formula, space group, case, observed, theory, remark, result
Fe, Pmmm, -, "Fe (δ, Im-3m): mean surface energy = 2.08 J/m² (polycrystal)", r2SCAN, with most of the surface rearranged, ⟨γ⟩_Wulff 2.10 J m⁻²; flatness of the Wulff construction 1.17; elongation of the equilibrium crystal shape 1.06; formation energy at a particle size of 5 nm 0.276 eV/atom
K5TlBi4Se2S8, R-3m, -, -, r2SCAN, -, ε_∞ (r2SCAN) 7.08
orthorhombic Sc6Ge7Br, Cmcm, -, -, r²SCAN+rVV10, -, calculated bandgap energy 0.00 eV
cubic potassium fluoborate, Ia-3d, -, -, r2SCAN, -, bulk modulus B 17 GPa
tetragonal Be2GeSiP4, I-4, -, -, HSE06, -, calculated bandgap energy 1.57 eV
orthorhombic Al2TeO6, Pbcn, (1 3 0)-oriented surface, -, r2SCAN, -, γ_surf 1.75 J m⁻²
monoclinic WMo2GaSi5, C2, -, -, r2SCAN, -, atomic volume 13.6 Å3/atom
cubic TlBi12O20, I23, -, -, PBEsol, -, shear modulus G 33 GPa; Young's modulus of elasticity 84 GPa
trigonal CsCo20As6, P-3m1, -, -, "r²SCAN, with faces that a learned potential relaxed and DFT didn't", -, 5 nm particle formation energy from slabs optimized with a machine learning potential rather than DFT 0.113 eV/atom
rhombohedral Ga2AlS4, R-3m, -, -, r²SCAN+rVV10, -, atomic volume 20.4 Å3/atom
monoclinic BaRh2Sb2, C2/c, -, -, r²SCAN+rVV10, -, atomic volume 24.6 Å3/atom
orthorhombic BaLaTi2O5N, Pmc21, (2 1 0)-oriented surface, -, r2SCAN, -, γ_surf 1.13 J m⁻²
monoclinic Bi15Te22, Cm, no spin, -, r²SCAN+rVV10, -, ρ 6.38 g cm⁻³; energy of cohesion 2.72 eV/atom; electronic density of states at the Fermi level N(E_F) 0.17 per eV per atom
rhombohedral Ba3Sb2O8, R-3m, "neutral missing O atom (v_O), O-rich", -, r2SCAN, -, ΔE_f 2.08 eV
trigonal SrCa2O3, P-3m1, -, -, HSE06, -, calculated smallest valence-to-conduction band separation at the same k-point 5.29 eV; calculated E_g^SOC 4.96 eV
PrOs2, Fd-3m, (111) surface, -, r²SCAN+rVV10, -, γ_surf 1.83 J m⁻²